Compound; Symmetry; Method; Remark; Result
trigonal silicon ditelluride (011̄1)/orthorhombic SrCaSi(101); -; r2SCAN+rVV10 with HSE06 band edges; this method failed a lab check: a barrier's change between two metals on one substrate; "φBn 0.596 eV; φBp 0.245 eV"
magnesium/beryllium telluride (001) interface; -; r2SCAN; -; interfacial energy γ -0.505 J m⁻²
Immm CsS(011) on P63/mmc MoTe2(0001); -; r2SCAN+rVV10 with HSE06 band edges; -; "Ev(CsS) - Ev(MoTe₂) 0.517 eV; Ec(CsS) - Ec(MoTe₂) 2.01 eV"
Si₀.₆Ba₀.₄O₁.₆ on gallium nitride; -; r2SCAN with hybrid band edges; a learned potential made the glass; valence band offset (hole barrier) 1.68 eV
cubic Zn₄Se₃S; P4̄3m, #215; derived from HSE06 and from an estimate of the branch point (r2SCAN); -; EBP − E_CBM (shifted) -0.977 eV
hexagonal niobium gallium carbide (0001)/orthorhombic strontium zirconate (001) junction; -; r2SCAN+rVV10; this method failed a lab check: work of separation; ideal work of separation 2.00 J m⁻²
cubic hafnium nitride (100)/orthorhombic calcium sulfate (010) junction; -; r2SCAN+rVV10; -; "shortest nearest-neighbour distance across the interface 2.27 Å; interfacial dipole 0.703 eV"
Pm-3m SrTiO3(110) on P63/mmc InGaO3(11-20); -; r2SCAN+rVV10; -; "ideal work of separation 1.55 J m⁻²; shortest nearest-neighbour distance across the interface 1.91 Å; interfacial dipole 0.502 eV"
dinickel silicide/indium phosphide (110) interface; -; r2SCAN with HSE06 band edges; "this method failed a lab check: a barrier's change between two contacts on one III–V crystal; this method failed a lab check: a barrier's change between two nitrides or other such compounds on Si or Ge"; "φBn 0.210 eV; φBp 1.13 eV"
platinum diselenide/tin disulfide van der Waals heterostructure; -; r2SCAN+rVV10 with HSE06 band edges; -; Ec(PtSe₂) - Ec(SnS₂) 0.816 eV
monolayer titanium trisulfide/nickel ditelluride interface; -; r2SCAN+rVV10 with HSE06 band edges; this method failed a lab check: a barrier's change between two contacts, against spectra; "φBn 0.308 eV; φBp 0.808 eV"
film of iron(110) on antimony trioxide (100) (valentinite structure); -; r2SCAN+rVV10 with HSE06 band edges; -; φBn 1.03 eV
C15 ScNi₂(100)/trigonal gallium phosphate (101̄2) junction, lattice match 3; -; r2SCAN+rVV10; this method failed a lab check: work of separation; ideal work of separation 3.17 J m⁻²
fcc platinum(111)/L12 NbIr₃(111) junction; -; r2SCAN+rVV10; -; "ideal work of separation 5.14 J m⁻²; shortest nearest-neighbour distance across the interface 2.73 Å; contact potential 0.533 eV"
Pnma Sr2Sn(001) on I4mm BaSrTi2O6(110) [perovskite (100)]; -; r2SCAN+rVV10; -; "ideal work of separation 1.50 J m⁻²; shortest nearest-neighbour distance across the interface 2.45 Å; interfacial dipole -1.38 eV"
P63/mmc SrIn2P2(0001) on R-3m GeSb2Te4(0001); -; r2SCAN+rVV10 with HSE06 band edges; -; "Ev(SrIn₂P₂) - Ev(GeSb₂Te₄) -0.0629 eV; Ec(SrIn₂P₂) - Ec(GeSb₂Te₄) 0.712 eV"